Crystal	Space group	System	Method	Nearest-neighbour Ca–As distance, charge state 0 [angstrom]	Displacement of Ca from the lattice site in charge state 0 [angstrom]	Nearest-neighbour Ca–As distance, charge state -1 [angstrom]	Displacement of Ca from the lattice site in charge state -1 [angstrom]
luzonite Ga3AlAs4	P-43m	Ca on Ga's site, an ordered alloy	DD-RSH-CAM	2.75	0.41	2.72	0.05